compound & space group & case & method & remark & γ$_{surf}$ [J/m2] \\
\hline
2H delafossite copper indium oxide & - & (11$\bar{2}$0) slab, 8.4 Å slab & DFT (PBE) & - & 0.8 \\
Co2 Hf1 Si2 & I4/mmm & (100) slab, 3.7 Å slab & SCAN & doubtful: it includes the strain energy of another functional's geometry & 2.6 \\